Calculated properties

When H$_{i}$ in triclinic Sr$_{5}$Mo$_{2}$N$_{7}$ (space group P$\bar{1}$) is calculated with r²SCAN with HSE06 band edges, the (+1/-1) CTL above the VBM is 0.94 eV and the (+1/-1) CTL below the CBM is 1.15 eV.